At the PET-OMAD-S (machine-learned potential) level, Hf on the Y site (Hf_Y) in cubic Y₂IrNi [Fm-3m] (substitution level 1/16) shows an energy of substitution of -0.27 eV.